DFT results

Crystal & Space group & System & Method & DOS near E_F (about ±0.4 eV) [states/eV per atom] \\
\hline
cubic Mo3Ni & Pm-3n & - & OFR2 & 1.097 \\
LaAgIn5 & P4/mmm & neutral In interstitial, 28-atom cell & vdW-DF-cx & 0.446 \\